DFT results

HfCl4 adsorbed on a full inhibitor layer of 1,2,4-triazole (bound by triazole → C2H3N3*; 2.7 per nm²) on clean W(110) (1.48 nm² supercell) was studied in r2SCAN+rVV10, where its shortest Cl–W distance between the molecule and the surface (Cl in the molecule, W in the surface) equals 2.58 Å, its closest Hf···N contact, Hf of the molecule to N of an inhibitor equals 2.11 Å, its precursor Hf height above the top non-hydrogen atom of the undisturbed layer equals 2.2 Å and its q_Bader of the adsorbed molecule equals -0.17 e.
Within r2SCAN ΔSCF, the nearest metal to an H on metal at interstitial H (charge -1) in amorphous InGaZnO4 of low density (5.53 g/cm³) (remark: not checked against measurements; a learned potential made the glass; without the cell's charged background, about 0.2 eV higher per unit of positive charge; most sites include a lasting rearrangement of the glass; most sites probably have a lower form) is found to have an avg. ΔBE(Ga 2p) (7 Ga sites, vs. mean Ga BE of the defect-free film) of -0.19 eV, a lowest shift in Ga 2p core-electron binding energy (ΔCEBE) among 7 gallium sites, measured from the gallium mean in the defect-free film of -0.43 eV, a ΔBE(Ga 2p) relative to the Ga mean in the defect-free film (max of 7 Ga sites) of 0.19 eV, a ΔEB(Ga 2p) averaged over the 3 sites with a first coordination shell of 3 O and 1 H, measured from the mean Ga value in the film without defects of -0.14 eV and a ΔEB(Ga 2p) averaged over the 4 sites with a first coordination shell of 4 O and 1 H, measured from the mean Ga value in the film without defects of -0.22 eV.